Calculated properties

β-Si3N4(0001) with 6.0 NH2 and 6.0 NH per nm², band of the umbrella of CH3 bonded to N (mixed with the antisymmetric deformation of CH3 bonded to N; 4 modes per cell) at the reacting site after the step N-H* + SiMe2(NMe2)2 → N-SiMe(NMe2)2* + CH4, 1.5 nm² cell by r2SCAN+rVV10 (remark: such values missed their lab check in r2SCAN+rVV10; the product may have lower forms) => harmonic frequency ω of the band's lowest-frequency mode 1430 cm⁻¹, highest harmonic frequency in the band 1463 cm⁻¹
amorphous SiO2 with 4.1 OH per nm², band of the antisymmetric deformation of SiH3 bonded to O (2 modes per cell) at the reacting site after the step O-H* + SiH3(NiPr2) → O-SiH3* + HNiPr2, 1.5 nm² cell by r2SCAN+rVV10 (remark: such values missed their lab check in r2SCAN+rVV10; one small patch, and a learned potential made the glass; the product may have lower forms) => harmonic frequency ω of the band's lowest-frequency mode 952 cm⁻¹, highest harmonic frequency in the band 963 cm⁻¹, harmonic vibrational wavenumber for light polarised along the surface normal 961 cm⁻¹, ν̃_harm for in-plane polarised light 953 cm⁻¹